Relaxed structures from a DFT study of a Ge dangling bond (backed by three O) near the interface of GeO2 on Ge(001)

They can include metastable forms and reference structures, such as a clean host or a free molecule. Learned potentials proposed many of the starting structures, and made any amorphous part.

A reaction's end (ClGe124H7O64), relaxed in r2SCAN:
196
Lattice="11.3532 0 0 0 11.3532 0 0.4811 -0.3806 28.5721" pbc="T T T"
O 8.218 2.054 0.038
H 4.309 9.382 0.103
O 4.951 4.877 0.154
O 5.825 0.609 0.49
O 8.595 8.203 0.808
O 3.173 2.845 0.859
H 11.128 5.462 1.04
Ge 7.214 1.354 1.326
Ge 2.013 7.486 1.274
Ge 9.76 9.46 1.341
Ge 2.029 1.633 1.47
Ge 3.849 9.2 1.53
Ge 4.268 4.057 1.564
Ge 10.179 4.429 1.649
Ge 7.437 7.126 1.679
Ge 0.196 8.412 2.689
Ge 8.585 11.169 2.676
Ge 0.183 2.74 2.756
Ge 5.918 2.79 2.841
Ge 2.913 5.668 2.756
Ge 3.066 11.188 2.786
Ge 5.726 8.372 2.88
Ge 8.719 5.65 3.108
Ge 10.06 1.261 4.097
Ge 4.504 1.276 4.205
Ge 1.547 4.2 4.202
Ge 1.51 9.887 4.192
Ge 7.177 9.862 4.21
Ge 7.251 4.167 4.346
Ge 4.382 6.917 4.29
Ge 10.219 7.085 4.321
Ge 3.02 2.741 5.558
Ge 8.708 2.689 5.62
Ge 2.956 8.426 5.607
Ge 8.672 8.479 5.616
Ge 0.099 11.267 5.617
Ge 5.797 5.549 5.728
Ge 0.194 5.579 5.705
Ge 5.854 11.26 5.699
Ge 1.566 1.34 6.984
Ge 7.264 7.025 7.029
Ge 4.394 9.823 7.043
Ge 7.291 1.312 7.088
Ge 4.391 4.108 7.094
Ge 10.098 4.136 7.052
Ge 1.604 6.999 7.094
Ge 10.063 9.862 7.082
Ge 2.969 -0.091 8.414
Ge 8.662 5.578 8.426
Ge 8.676 -0.093 8.53
Ge 0.178 2.731 8.459
Ge 5.845 2.713 8.483
Ge 3.006 5.564 8.508
Ge 0.141 8.408 8.465
Ge 5.836 8.416 8.461
Ge 1.585 9.831 9.848
Ge 4.39 1.293 9.861
Ge 10.129 1.322 9.908
Ge 1.575 4.134 9.911
Ge 7.261 4.174 9.858
Ge 4.45 6.984 9.9
Ge 10.069 6.974 9.872
Ge 7.235 9.826 9.914
Ge 0.193 -0.135 11.293
Ge 5.771 -0.12 11.296
Ge 3.012 2.707 11.316
Ge 8.702 2.789 11.263
Ge 5.848 5.544 11.313
Ge 11.488 5.559 11.29
Ge 3.017 8.432 11.271
Ge 8.658 8.384 11.309
Ge 7.2 1.391 12.583
Ge 1.585 6.997 12.64
Ge 1.624 1.243 12.733
Ge 4.418 4.14 12.743
Ge 7.24 6.96 12.741
Ge 10.123 9.797 12.691
Ge 10.103 4.155 12.757
Ge 4.384 9.823 12.776
Ge 8.619 -0.046 13.891
Ge 11.565 2.674 14.092
Ge 2.96 5.587 14.085
Ge 11.578 8.365 14.125
Ge 5.849 2.715 14.152
Ge 8.685 5.593 14.177
Ge 5.785 8.359 14.154
Ge 2.991 -0.139 14.279
Ge 7.315 9.851 15.323
Ge 10.061 1.229 15.373
Ge 1.625 4.105 15.497
Ge 4.524 1.24 15.646
Ge 7.261 4.157 15.575
Ge 10.188 6.95 15.583
Ge 4.278 6.996 15.608
Ge 1.558 9.739 15.719
Ge 9.175 8.94 16.573
Ge 10.91 10.752 16.711
Ge 8.93 2.849 16.785
Ge 3.345 3.011 16.895
Ge 11.347 5.231 16.908
Ge 5.648 5.456 16.889
Ge 6.009 11.098 16.911
O 10.079 4.067 17.312
Ge 2.929 8.325 17.266
O 4.522 4.211 17.494
H 6.874 0.582 17.851
O 6.344 6.454 18.198
O 8.411 8.824 18.183
O 10.897 0.142 18.339
O 8.457 2.139 18.348
H 0.567 5.534 18.269
O 2.558 2.433 18.378
Ge 4.647 9.69 18.367
O 2.094 7.27 18.515
O 3.846 11.065 19.174
O 10.643 7.391 19.33
O 1.159 9.557 19.534
O 6.751 3.93 19.554
Ge 0.956 7.836 19.743
Ge 9.219 8.387 19.665
O 5.467 8.758 19.652
Ge 8.252 3.036 19.824
Ge 6.348 7.249 19.766
Ge 11.225 10.701 19.852
Ge 2.653 3.01 20.02
O 9.647 4.008 20.192
O 3.816 4.303 20.176
O 1.132 3.753 20.407
O 7.949 7.515 20.469
O 9.822 9.827 20.474
Ge 5.474 4.437 20.669
Ge 3.979 0.226 20.822
O 0.557 0.555 20.879
O 5.67 6.145 20.962
O 3.085 1.702 21.1
O 5.661 0.584 21.164
O 8.03 1.949 21.177
Ge 10.989 3.806 21.294
O 1.235 7.425 21.422
O 3.47 10.247 21.819
Ge 6.497 1.865 22.004
O 5.694 3.427 22.083
O 10.926 5.245 22.244
O 10.745 2.5 22.413
Ge 11.539 0.956 22.542
O 5.693 8.425 22.556
Ge 0.44 6.638 22.788
O 10.531 10.963 23.011
Ge 4.378 9.483 23.095
O 1.543 1.015 23.626
O 10.457 7.5 23.592
O 6.695 1.536 23.682
H 4.155 3.082 23.749
O 7.712 6.435 23.701
Ge 6.14 7.231 23.788
O 3.254 3.392 23.894
O 1.705 6.217 23.922
O 4.714 6.199 24.011
O 3.163 8.602 23.971
O 7.956 10.31 24.104
O 4.995 10.773 24.101
Ge 6.583 0 24.495
Ge 3.19 6.945 24.541
Ge 9.583 10.876 24.465
Ge 9.248 6.689 24.609
Ge 2.141 2.306 24.668
Cl 9.33 1.562 25.043
O 0.801 3.368 24.968
O 10.006 5.2 25.144
O 6.128 8.321 25.182
O 10.303 9.813 25.61
O 2.953 1.487 25.991
O 8.768 7.579 26.049
Ge 11.255 4.373 26.054
O 6.667 0.447 26.178
O 3.084 6.896 26.285
O 1.828 10.064 26.486
Ge 7.134 7.965 26.556
H 10.652 1.16 26.718
O 11.408 0.576 26.891
O 11.728 7.904 26.92
Ge 11.499 9.683 26.888
Ge 2.787 0.073 26.995
O 10.488 3.171 27.077
O 0.936 5.254 27.15
O 6.372 6.561 27.242
O 4.339 10.69 27.3
Ge 1.693 6.84 27.38
Ge 6.062 10.856 27.5
O 6.996 9.359 27.601
O 8.047 4.319 27.713
H 11.778 0.83 27.754
Ge 9.325 3.316 28.379
O 1.998 0.534 28.514
Ge 6.904 5.428 28.468
O 10.825 9.96 28.501

A reaction's end (ClGe124H7O64), relaxed in r2SCAN:
196
Lattice="11.3532 0 0 0 11.3532 0 0.4811 -0.3806 28.5721" pbc="T T T"
H 4.379 9.326 0.086
O 4.999 4.872 0.186
O 5.8 0.623 0.522
O 3.17 2.838 0.842
O 8.578 8.249 0.809
H 11.147 5.449 1.032
Ge 7.225 1.379 1.291
Ge 2.07 7.44 1.296
Ge 9.768 9.493 1.31
Ge 1.979 1.659 1.456
Ge 3.885 9.188 1.508
Ge 4.278 4.033 1.564
Ge 10.194 4.4 1.604
Ge 7.464 7.132 1.693
Ge 0.216 8.412 2.645
Ge 3.065 11.193 2.727
Ge 8.608 11.202 2.652
Ge 0.195 2.763 2.78
Ge 5.937 2.79 2.838
Ge 2.95 5.646 2.785
Ge 5.747 8.372 2.886
Ge 8.752 5.635 3.08
Ge 10.074 1.275 4.098
Ge 4.507 1.267 4.175
Ge 1.56 4.21 4.223
Ge 1.531 9.888 4.158
Ge 7.198 9.879 4.189
Ge 7.269 4.177 4.333
Ge 4.408 6.92 4.301
Ge 10.241 7.085 4.29
Ge 3.037 2.737 5.55
Ge 8.717 2.699 5.616
Ge 2.968 8.433 5.596
Ge 8.692 8.483 5.589
Ge 0.118 11.264 5.598
Ge 0.209 5.601 5.706
Ge 5.822 5.552 5.73
Ge 5.864 11.267 5.68
Ge 1.58 1.34 6.975
Ge 10.11 4.148 7.044
Ge 7.285 7.036 7.019
Ge 4.41 9.829 7.03
Ge 7.297 1.32 7.076
Ge 4.407 4.111 7.086
Ge 1.619 7.014 7.094
Ge 10.079 9.863 7.066
Ge 2.984 -0.086 8.405
Ge 0.191 2.739 8.447
Ge 8.677 5.589 8.422
Ge 8.687 -0.088 8.512
Ge 5.857 2.719 8.48
Ge 3.02 5.571 8.5
Ge 0.153 8.419 8.463
Ge 5.85 8.422 8.451
Ge 1.598 9.841 9.843
Ge 4.401 1.3 9.856
Ge 10.137 1.33 9.896
Ge 1.585 4.143 9.903
Ge 7.272 4.185 9.851
Ge 4.462 6.993 9.894
Ge 10.081 6.983 9.87
Ge 7.246 9.836 9.904
Ge 0.206 -0.122 11.284
Ge 5.779 -0.114 11.292
Ge 3.024 2.718 11.308
Ge 8.71 2.795 11.256
Ge 5.858 5.553 11.308
Ge 11.498 5.568 11.288
Ge 3.026 8.441 11.268
Ge 8.667 8.395 11.303
Ge 7.205 1.398 12.579
Ge 1.594 7.008 12.64
Ge 1.637 1.256 12.725
Ge 4.428 4.15 12.741
Ge 7.244 6.975 12.734
Ge 10.135 9.81 12.682
Ge 10.108 4.164 12.751
Ge 4.389 9.834 12.779
Ge 8.63 -0.036 13.881
Ge 11.577 2.684 14.082
Ge 2.969 5.598 14.083
Ge 11.588 8.384 14.126
Ge 5.85 2.718 14.152
Ge 8.686 5.606 14.166
Ge 5.786 8.365 14.156
Ge 2.998 -0.12 14.285
Ge 7.323 9.86 15.31
Ge 10.075 1.237 15.36
Ge 1.634 4.114 15.491
Ge 7.261 4.169 15.561
Ge 4.275 7.006 15.619
Ge 10.193 6.961 15.569
Ge 4.527 1.256 15.67
Ge 1.56 9.765 15.73
Ge 9.171 8.939 16.569
Ge 10.893 10.758 16.723
Ge 8.953 2.876 16.752
Ge 3.331 3.028 16.925
Ge 11.363 5.255 16.895
Ge 5.64 5.447 16.888
Ge 6.033 11.107 16.909
O 10.1 4.087 17.304
Ge 2.943 8.37 17.281
O 4.494 4.24 17.529
H 6.909 0.592 17.837
H 0.591 5.6 18.245
O 6.372 6.429 18.184
O 8.394 8.806 18.172
O 10.821 0.148 18.346
O 8.466 2.142 18.292
O 2.489 2.484 18.388
Ge 4.701 9.686 18.376
O 2.091 7.398 18.579
O 3.928 11.053 19.206
O 10.667 7.466 19.328
O 6.753 3.893 19.54
Ge 9.19 8.378 19.664
O 5.49 8.718 19.651
O 1.106 9.699 19.684
Ge 8.259 3.002 19.789
Ge 6.35 7.197 19.76
Ge 0.95 7.962 19.799
Ge 11.083 10.767 19.901
Ge 2.606 2.949 20.069
O 9.646 3.982 20.166
O 3.854 4.148 20.28
O 1.129 3.745 20.52
O 7.954 7.45 20.455
O 9.713 9.83 20.498
Ge 5.516 4.37 20.71
Ge 3.966 0.196 20.867
O 11.52 0.705 20.952
O 2.873 1.533 21.048
O 5.654 6.098 20.95
O 8.054 1.85 21.083
O 5.61 0.632 21.271
Ge 10.943 3.843 21.328
O 1.226 7.519 21.47
O 3.494 10.198 21.854
Ge 6.594 1.842 22.044
O 5.89 3.445 22.149
O 10.865 5.357 22.153
Ge 11.206 1.033 22.642
O 10.618 2.67 22.575
O 5.701 8.402 22.566
Ge 0.397 6.693 22.788
O 10.074 -0.183 23.137
Ge 4.414 9.476 23.14
O 3.322 2.812 23.564
O 10.404 7.534 23.591
O 1.23 0.926 23.705
O 7.051 1.411 23.653
O 7.688 6.395 23.702
Ge 6.101 7.155 23.76
O 4.641 6.144 23.912
O 1.662 6.262 23.925
H 4.033 3.238 24.07
O 3.2 8.623 24.057
O 5.033 10.793 24.117
Ge 3.172 6.94 24.529
Ge 6.6 0.018 24.581
Ge 2.05 2.205 24.579
Ge 9.217 6.696 24.61
O 7.903 10.198 24.57
Ge 9.542 10.839 24.758
O 0.925 3.507 24.86
O 10.049 5.256 25.155
O 5.984 8.187 25.187
O 10.497 9.632 25.538
O 9.527 1.021 25.565
Cl 5.618 3.769 25.607
O 2.78 1.519 26.017
H 6.012 2.602 26.006
Ge 11.269 4.325 26.004
O 8.699 7.595 26.037
O 6.432 0.657 26.217
O 3.121 6.786 26.273
H 9.373 1.005 26.519
Ge 7.065 8.006 26.532
O 1.682 10.194 26.478
O 10.46 3.094 26.943
Ge 11.53 9.428 26.911
O 0.469 7.721 27.038
Ge 2.64 0.159 27.079
O 0.969 5.104 27.181
Ge 1.802 6.634 27.44
O 6.355 6.662 27.378
O 4.196 10.785 27.438
O 6.92 9.486 27.459
Ge 5.932 10.948 27.518
O 8.112 4.383 27.707
Ge 9.371 3.3 28.295
O 10.751 9.956 28.394
O 1.789 0.639 28.529
O 8.642 1.684 28.505
Ge 6.941 5.443 28.492

A reaction's end (ClGe124H7O64), relaxed in r2SCAN:
196
Lattice="11.3532 0 0 0 11.3532 0 0.4811 -0.3806 28.5721" pbc="T T T"
O 8.231 2.07 0.034
O 4.989 4.831 0.142
H 4.34 9.367 0.114
O 5.844 0.611 0.505
O 8.587 8.198 0.823
O 3.177 2.836 0.863
H 11.153 5.469 1.068
Ge 7.236 1.365 1.328
Ge 2.022 7.493 1.284
Ge 9.755 9.454 1.353
Ge 2.033 1.631 1.493
Ge 3.864 9.199 1.537
Ge 4.28 4.045 1.56
Ge 10.196 4.428 1.649
Ge 7.44 7.115 1.698
Ge 0.202 8.413 2.695
Ge 8.594 11.172 2.683
Ge 0.191 2.741 2.77
Ge 5.929 2.788 2.848
Ge 2.927 5.665 2.75
Ge 3.078 11.186 2.795
Ge 5.732 8.368 2.894
Ge 8.732 5.639 3.115
Ge 10.067 1.261 4.106
Ge 4.515 1.274 4.212
Ge 1.56 4.203 4.205
Ge 1.518 9.886 4.197
Ge 7.183 9.864 4.215
Ge 4.386 6.912 4.296
Ge 10.227 7.082 4.324
Ge 7.258 4.165 4.353
Ge 3.029 2.741 5.56
Ge 8.714 2.686 5.627
Ge 2.96 8.423 5.611
Ge 8.68 8.479 5.616
Ge 0.107 11.267 5.622
Ge 5.804 5.547 5.733
Ge 0.204 5.58 5.707
Ge 5.862 11.258 5.706
Ge 1.573 1.341 6.986
Ge 7.27 7.027 7.029
Ge 4.399 9.821 7.045
Ge 7.297 1.31 7.093
Ge 4.398 4.108 7.097
Ge 10.106 4.136 7.053
Ge 1.61 6.999 7.099
Ge 10.07 9.86 7.084
Ge 2.974 -0.09 8.413
Ge 8.668 5.579 8.424
Ge 8.683 -0.095 8.532
Ge 0.185 2.732 8.46
Ge 5.851 2.712 8.486
Ge 3.011 5.564 8.511
Ge 0.146 8.408 8.467
Ge 5.842 8.416 8.462
Ge 1.589 9.833 9.846
Ge 4.393 1.294 9.861
Ge 10.134 1.322 9.907
Ge 1.579 4.135 9.912
Ge 7.267 4.176 9.856
Ge 4.455 6.985 9.9
Ge 10.072 6.975 9.872
Ge 7.24 9.826 9.915
Ge 0.199 -0.134 11.291
Ge 5.773 -0.119 11.294
Ge 3.017 2.709 11.316
Ge 8.706 2.789 11.259
Ge 5.853 5.545 11.31
Ge 11.49 5.56 11.288
Ge 3.02 8.435 11.268
Ge 8.661 8.384 11.31
Ge 7.201 1.393 12.578
Ge 1.587 7 12.633
Ge 1.628 1.244 12.73
Ge 4.424 4.143 12.741
Ge 7.241 6.962 12.739
Ge 10.128 9.8 12.689
Ge 10.104 4.155 12.752
Ge 4.385 9.827 12.775
Ge 8.621 -0.043 13.883
Ge 5.854 2.717 14.15
Ge 11.567 2.675 14.085
Ge 2.961 5.592 14.076
Ge 5.783 8.36 14.15
Ge 11.584 8.367 14.121
Ge 8.685 5.591 14.171
Ge 2.995 -0.134 14.28
Ge 7.315 9.853 15.312
Ge 10.062 1.231 15.365
Ge 1.627 4.108 15.485
Ge 4.527 1.248 15.646
Ge 7.267 4.155 15.573
Ge 10.19 6.947 15.571
Ge 4.274 6.999 15.604
Ge 1.562 9.741 15.718
Ge 9.172 8.932 16.557
Ge 10.903 10.745 16.695
Ge 8.942 2.853 16.786
Ge 3.341 3.022 16.891
Ge 11.354 5.235 16.898
Ge 5.646 5.455 16.875
Ge 6.019 11.107 16.901
O 10.097 4.065 17.316
Ge 2.938 8.339 17.271
O 4.509 4.229 17.498
H 6.891 0.59 17.836
H 0.586 5.562 18.249
O 6.347 6.472 18.165
O 8.405 8.804 18.164
O 10.867 0.14 18.319
O 8.463 2.137 18.343
O 2.525 2.451 18.36
Ge 4.664 9.704 18.361
O 2.102 7.314 18.543
O 3.868 11.075 19.171
O 10.655 7.409 19.327
O 6.746 3.936 19.518
O 5.492 8.776 19.642
O 1.14 9.606 19.58
Ge 6.346 7.251 19.739
Ge 9.209 8.376 19.651
Ge 8.236 3.031 19.819
Ge 0.956 7.879 19.761
Ge 11.169 10.722 19.847
Ge 2.619 2.992 20.016
O 9.63 4.006 20.191
O 3.816 4.248 20.195
O 1.116 3.771 20.411
O 7.948 7.489 20.451
O 9.777 9.828 20.458
Ge 5.479 4.44 20.646
Ge 3.958 0.233 20.824
O 0.414 0.625 20.868
O 5.629 6.157 20.914
O 2.96 1.64 21.065
O 5.615 0.66 21.184
O 8.006 1.945 21.167
Ge 10.971 3.823 21.294
O 1.226 7.466 21.442
O 3.485 10.23 21.808
Ge 6.482 1.915 22.03
O 5.782 3.518 22.097
O 10.905 5.283 22.214
Ge 11.434 0.971 22.549
O 10.739 2.564 22.474
O 5.676 8.395 22.572
Ge 0.419 6.66 22.788
O 10.4 10.983 22.977
Ge 4.385 9.487 23.098
O 10.43 7.507 23.596
O 1.401 0.949 23.684
O 6.751 1.545 23.687
O 3.374 2.916 23.658
O 7.686 6.403 23.724
Ge 6.112 7.197 23.804
O 1.691 6.237 23.921
O 4.661 6.179 24.022
O 3.155 8.634 23.987
H 3.923 3.585 24.084
O 4.99 10.78 24.105
O 7.911 10.289 24.196
Ge 6.56 0.033 24.517
Ge 9.547 10.86 24.485
Ge 9.236 6.675 24.615
Ge 3.159 6.985 24.555
Ge 2.123 2.222 24.65
O 0.947 3.466 24.978
Cl 9.332 1.545 25.094
O 10.034 5.201 25.138
O 6.077 8.276 25.201
O 10.338 9.8 25.584
O 2.895 1.473 26.034
O 8.75 7.577 26.044
Ge 11.289 4.379 26.054
O 6.61 0.504 26.195
O 3.063 6.902 26.296
O 1.832 10.035 26.535
Ge 7.119 7.965 26.559
H 10.632 1.1 26.729
O 11.405 0.542 26.912
O 11.707 7.902 26.945
Ge 11.489 9.682 26.903
Ge 2.773 0.058 27.036
O 10.522 3.162 27.058
O 0.922 5.267 27.188
O 6.372 6.571 27.282
O 4.33 10.694 27.348
Ge 1.68 6.852 27.407
Ge 6.055 10.875 27.512
O 7.003 9.385 27.571
O 8.094 4.348 27.701
H 11.764 0.805 27.777
Ge 9.359 3.325 28.364
Ge 6.925 5.417 28.48
O 10.786 9.958 28.504
O 1.976 0.521 28.55

A reaction's end (ClGe124H7O64), relaxed in r2SCAN:
196
Lattice="11.3532 0 0 0 11.3532 0 0.4811 -0.3806 28.5721" pbc="T T T"
H 4.327 9.412 0.094
O 5.064 4.773 0.167
O 5.737 0.565 0.477
O 8.602 8.293 0.767
O 3.151 2.861 0.855
H 11.156 5.493 1.074
Ge 7.175 1.335 1.244
Ge 2.053 7.499 1.288
Ge 9.834 9.5 1.291
Ge 1.947 1.696 1.462
Ge 3.863 9.245 1.524
Ge 4.288 4.029 1.574
Ge 10.187 4.457 1.641
Ge 7.467 7.2 1.667
Ge 8.643 11.243 2.622
Ge 2.961 5.683 2.749
Ge 0.187 8.402 2.702
Ge 3.019 11.224 2.745
Ge 5.911 2.743 2.836
Ge 0.179 2.802 2.801
Ge 5.75 8.43 2.877
Ge 8.72 5.682 3.091
Ge 10.072 1.302 4.115
Ge 4.475 1.277 4.198
Ge 1.573 4.246 4.217
Ge 1.516 9.89 4.18
Ge 7.229 9.915 4.178
Ge 7.242 4.176 4.307
Ge 4.413 6.952 4.282
Ge 10.227 7.081 4.338
Ge 0.11 -0.073 5.612
Ge 8.704 2.726 5.616
Ge 3.023 2.758 5.564
Ge 2.973 8.449 5.602
Ge 8.686 8.504 5.608
Ge 5.865 -0.073 5.676
Ge 0.208 5.598 5.726
Ge 5.812 5.564 5.714
Ge 1.569 1.357 6.988
Ge 7.273 7.045 7.019
Ge 4.415 9.84 7.037
Ge 7.286 1.343 7.076
Ge 4.397 4.136 7.09
Ge 10.104 4.153 7.058
Ge 1.615 7.033 7.098
Ge 10.068 9.886 7.082
Ge 2.983 -0.072 8.409
Ge 8.671 5.604 8.426
Ge 8.673 -0.065 8.521
Ge 0.177 2.744 8.465
Ge 5.849 2.741 8.483
Ge 3.01 5.589 8.509
Ge 0.148 8.438 8.469
Ge 5.842 8.429 8.461
Ge 4.395 1.318 9.86
Ge 10.123 1.343 9.914
Ge 1.574 4.157 9.908
Ge 7.264 4.202 9.86
Ge 4.452 7.006 9.908
Ge 10.076 6.999 9.874
Ge 7.237 9.849 9.909
Ge 1.593 9.858 9.851
Ge 0.196 -0.11 11.296
Ge 5.771 -0.1 11.297
Ge 3.014 2.732 11.311
Ge 8.698 2.815 11.271
Ge 5.848 5.565 11.321
Ge 11.49 5.582 11.296
Ge 8.659 8.408 11.306
Ge 3.016 8.455 11.281
Ge 7.192 1.415 12.589
Ge 1.629 1.272 12.732
Ge 4.412 4.161 12.75
Ge 1.585 7.018 12.655
Ge 7.239 6.989 12.743
Ge 10.123 9.818 12.689
Ge 10.101 4.183 12.764
Ge 4.381 9.85 12.787
Ge 8.62 -0.022 13.885
Ge 11.575 2.703 14.091
Ge 2.96 5.607 14.104
Ge 11.569 8.39 14.134
Ge 5.828 2.728 14.163
Ge 8.678 5.623 14.184
Ge 5.782 8.381 14.162
Ge 2.987 -0.107 14.291
Ge 7.308 9.885 15.321
Ge 10.072 1.25 15.357
Ge 1.619 4.128 15.521
Ge 7.241 4.18 15.564
Ge 4.278 7.019 15.628
Ge 10.178 6.981 15.598
Ge 4.505 1.267 15.687
Ge 1.546 9.774 15.723
Ge 9.158 8.974 16.58
Ge 8.928 2.875 16.738
Ge 10.898 10.783 16.73
Ge 11.333 5.259 16.923
Ge 5.638 5.461 16.91
Ge 6.002 11.111 16.928
Ge 3.317 3.039 16.955
O 10.047 4.107 17.297
Ge 2.919 8.367 17.267
O 4.496 4.245 17.54
H 6.867 0.588 17.871
O 6.375 6.401 18.237
O 8.363 8.865 18.18
O 8.464 2.111 18.273
H 0.539 5.55 18.296
O 10.892 0.177 18.357
O 2.501 2.507 18.442
Ge 4.658 9.683 18.385
O 2.058 7.346 18.525
O 3.894 11.036 19.247
O 10.623 7.483 19.281
O 6.796 3.877 19.55
O 1.139 9.642 19.643
Ge 9.183 8.437 19.657
O 5.441 8.698 19.653
Ge 8.289 2.957 19.78
Ge 6.357 7.216 19.788
Ge 0.923 7.912 19.751
Ge 11.166 10.761 19.892
Ge 2.663 2.977 20.118
O 9.714 3.884 20.154
O 3.898 4.204 20.283
O 7.953 7.53 20.478
O 9.759 9.874 20.485
O 1.191 3.742 20.637
Ge 5.567 4.362 20.721
Ge 3.988 0.174 20.907
O 0.367 0.65 20.953
O 5.761 6.082 21.017
O 3.013 1.595 21.117
O 8.069 1.802 21.069
O 5.654 0.545 21.296
Ge 10.963 3.768 21.37
O 1.166 7.442 21.418
O 3.466 10.213 21.922
Ge 6.611 1.799 22.032
O 5.912 3.403 22.143
O 10.806 5.275 22.203
O 5.647 8.358 22.463
Ge 11.407 0.973 22.646
O 10.629 2.535 22.565
Ge 11.703 6.645 22.762
O 10.468 10.925 23.127
Ge 4.412 9.424 23.157
O 3.343 3.108 23.576
O 7.654 6.301 23.561
Ge 6.048 7.024 23.559
O 10.355 7.513 23.554
O 1.448 1.077 23.678
O 7.056 1.403 23.652
O 4.588 6.012 23.721
O 1.638 6.214 23.863
H 3.888 3.803 23.968
O 3.215 8.537 24.072
O 5.087 10.707 24.139
O 7.973 10.176 24.391
Ge 9.137 6.649 24.524
Ge 3.175 6.83 24.466
Ge 6.648 -0.016 24.558
Ge 2.119 2.413 24.596
Ge 9.64 10.689 24.639
O 0.888 3.599 24.91
O 5.883 8.017 25.022
O 9.972 5.232 25.108
Cl 9.656 1.224 25.582
O 10.325 9.548 25.744
O 8.549 7.518 25.943
O 2.886 1.779 26.041
Ge 11.23 4.441 26.039
O 6.509 0.569 26.2
O 3.253 6.398 26.166
O 1.461 10.691 26.211
O 1.077 7.936 26.441
Ge 6.895 7.878 26.41
Ge 11.714 9.471 26.796
Ge 2.605 0.371 27.018
O 10.49 3.221 27.039
O 0.796 5.345 27.224
O 6.209 6.597 27.347
Ge 1.941 6.687 27.337
O 6.719 9.385 27.301
O 4.091 10.828 27.329
Ge 5.832 10.933 27.461
H 9.131 -0.011 27.601
O 8.164 4.545 27.666
H 8.293 10.02 27.728
O 8.897 10.621 28.203
Ge 9.334 3.414 28.342
O 1.767 0.742 28.503
Ge 6.915 5.471 28.494
O 11.43 9.498 28.52
O 8.498 1.873 28.552
